| formula | system | functional | remark | FM slab spin moment difference, coated minus uncoated [μB per molecule] |
|---|---|---|---|---|
| bare Co(0001) | ordered monolayer of the carboxylic acid C12H25NO2 (R-COOH → RCOO* + ½ H2, R = 11-aminoundecyl), 4.76 molecules per nm², 1 per cell | optB88-vdW on rev-vdW-DF2 geometries | not checked against measurements; uncertain by about 0.2 μB | -0.1 |